Simulation summary

According to rev-vdW-DF2, CO on the (110) surface of molybdenum precovered with 10.7 nitrogen atoms per nm² (1.12 nm² surface supercell) (remark: the layer has a lower arrangement that the search missed) has a shortest C–Mo bond length between adsorbate and surface of 2.06 Å and an intramolecular C–O bond length of the adsorbed species of 1.15 Å.